Calculated properties

We ran rMGGAC on MgAl2Se4 (P-42m) (remark: doubtful) and found that its reciprocal of the direction-averaged inverse hole effective mass is 0.934 m0. When Ga7P5As2 (R3m) is calculated with PBEsol, the reciprocal of the direction-averaged inverse hole effective mass is 0.204 m0, the shear modulus (VRH average) is 50.02 GPa, the Young's modulus E in the Hill approximation is 124.2 GPa, the elastic modulus C11 is 155.3 GPa and the elastic modulus C12 is 47.17 GPa. When MgCd4Se3Te2 (R3m) is calculated with PBEsol, the reciprocal of the direction-averaged inverse hole effective mass is 0.185 m0, the shear modulus (VRH average) is 14.46 GPa, the Young's modulus E in the Hill approximation is 39.22 GPa, the elastic modulus C11 is 70.02 GPa and the elastic modulus C12 is 35.85 GPa. We ran vdW-DF-cx on LiZrIrGe (F-43m) and found that its reciprocal of the direction-averaged inverse hole effective mass is 0.639 m0. When LiCa4Ga3N6 (Im-3m) is calculated with LDA, the reciprocal of the direction-averaged inverse hole effective mass is 0.703 m0, the shear modulus (VRH average) is 37.86 GPa, the Young's modulus E in the Hill approximation is 97.49 GPa, the elastic modulus C11 is 142.8 GPa and the elastic modulus C12 is 43.18 GPa. When Cd4Zn2Se3STe2 (C2) is calculated with r2SCAN, the reciprocal of the direction-averaged inverse hole effective mass is 0.255 m0, the highest phonon frequency at q = 0 for the cell used in the calculation is 261.4 cm^-1 and the ΔE_mix vs. I-4m2 Cd2ZnS2Te and I-4m2 Cd2ZnSe2Te is 1.469 meV atom⁻¹. When MnZn3Se4 (P-42m) is calculated with r2SCAN, the reciprocal of the direction-averaged inverse hole effective mass is 0.472 m0, the highest phonon frequency at q = 0 for the cell used in the calculation is 248.2 cm^-1 and the largest on-site spin moment is 4.407 μB. We ran PBEsol on B4N3P (Cm) and found that its reciprocal of the direction-averaged inverse hole effective mass is 0.309 m0, its shear modulus (VRH average) is 266.0 GPa, its Young's modulus E in the Hill approximation is 610.8 GPa, its Poisson's ratio from the Hill-averaged bulk and shear moduli is 0.148 and its Vickers hardness predicted by an empirical model is 40.16 GPa. When BaAs2B2O7 (R32) is calculated with AM05, the reciprocal of the direction-averaged inverse hole effective mass is 1.323 m0. We ran PBEsol on Pb2Zn3S2Te3 (R3m) and found that its reciprocal of the direction-averaged inverse hole effective mass is 0.317 m0. When La4N2O3 (C2/m) is calculated with PBEsol, the reciprocal of the direction-averaged inverse hole effective mass is 1.286 m0, the shear modulus (VRH average) is 37.20 GPa, the Young's modulus E in the Hill approximation is 98.44 GPa, the Poisson's ratio from the Hill-averaged bulk and shear moduli is 0.323 and the longitudinal acoustic velocity (polycrystalline average) is 4.793 km s⁻¹. We ran r2SCAN on SnPb3Se2Te2 (Fmm2) (remark: doubtful: the gap is so narrow that the bands may be inverted) and found that its reciprocal of the direction-averaged inverse hole effective mass is 0.143 m0. When MgCd4S2Se3 (R3m) is calculated with PBEsol, the reciprocal of the direction-averaged inverse hole effective mass is 0.258 m0, the shear modulus (VRH average) is 16.14 GPa, the Young's modulus E in the Hill approximation is 44.03 GPa, the elastic modulus C11 is 80.75 GPa and the elastic modulus C12 is 43.05 GPa. We ran r2SCAN+D3(BJ)-ATM on SrCa3N2F2 (R-3m) (remark: doubtful) and found that its reciprocal of the direction-averaged inverse hole effective mass is 2.019 m0. When Na2ScBO4 (I-4) is calculated with PBEsol, the reciprocal of the direction-averaged inverse hole effective mass is 4.752 m0, the shear modulus (VRH average) is 33.97 GPa, the Young's modulus E in the Hill approximation is 89.51 GPa, the elastic modulus C11 is 155.9 GPa and the elastic modulus C12 is 44.99 GPa. When MoW3O12 (P4) is calculated with PBEsol (remark: doubtful), the reciprocal of the direction-averaged inverse hole effective mass is 1.794 m0.